[r²SCAN ΔSCF on r²SCAN+rVV10 geometries] AlN(0001) with 3/4 ML of F (1 ML = one per top-layer Al atom), Al atom (bonded to 2 C and Cl, and to F of the surface) of intact adsorbed AlMe2Cl, coverage 1.00 × 10¹⁴ cm⁻² (remark: not checked against measurements; the slab has an unscreened polarization field; at best metastable, as a reacted form is lower; a bond of the surface opens): core-level Al 2p3/2 binding-energy shift (relative to Al bonded to 2 C and Cl in gaseous AlMe2Cl) = 0.71 eV, initial-state part of the Al 2p3/2 shift (relative to Al bonded to 2 C and Cl in gaseous AlMe2Cl) = 1.90 eV, final-state (screening) part of the Al 2p3/2 shift (relative to Al bonded to 2 C and Cl in gaseous AlMe2Cl) = -1.19 eV